Computed values

Formula & Space group & Functional & Result \\
\hline
CsRbGeO3 & C2/m & r2SCAN & abs(C_Q) for Rb 11.3 MHz; maximum rubidium nuclear quadrupole resonance (NQR) frequency 5.69 MHz; V_zz(Ge) 13.7 ×10²¹ V/m²; EFG asymmetry (Ge) 0.87; abs(C_Q) for Ge 64.9 MHz; maximum germanium nuclear quadrupole resonance (NQR) frequency 10.1 MHz \\
LuTaO4 & I41/a & r2SCAN & abs(C_Q) for Ta 1700 MHz; maximum tantalum nuclear quadrupole resonance (NQR) frequency 364 MHz; V_zz(O) 1.41 ×10²¹ V/m²; EFG asymmetry (O) 0.11; abs(C_Q) for O 0.870 MHz; maximum oxygen nuclear quadrupole resonance (NQR) frequency 0.260 MHz \\